Calculated properties

formula	case	theory	net unpaired spin inside the atomic Voronoi polyhedron [electrons]	l = 0 projected spin population in the atom's PAW sphere [electrons]	p-projected spin magnetization within the atom's PAW sphere [electrons]
elemental silicon	point defect S_Si, charge +1, spin 1/2, about C3v symmetry, nucleus: Si with 3 Si at 2.35 Å and 1 S at 2.45 Å, with the most spin, mean of 3 alike	HSE06 hybrid DFT	0.117	0.004	0.039